Calculated properties

Calculations on intact adsorbed SO2 on hydroxylated (-111) face of monoclinic-phase HfO2 bearing 2.3 terminal and 2.3 bridging OH groups per square nanometer (adsorbate coverage of 0.76 per nm²) with r2SCAN on r2SCAN+rVV10 geometries yield a change in the vacuum energy level from the adsorbate-free to the adsorbate-covered surface of 0.22 eV.
Calculations on the adsorbed product of the step O-Fe(C5H5)* + O3 → O-Fe(C5H5O3)* (earlier: FeCp2 binds at O-H and loses Cp as CpH) on α-cristobalite SiO2(101) with 4.9 single silanols per nm² (coverage 0.61 per nm²) with r2SCAN on r2SCAN+rVV10 geometries (remark: the product may have lower forms) yield a change in the vacuum energy level from the adsorbate-free to the adsorbate-covered surface of -0.08 eV.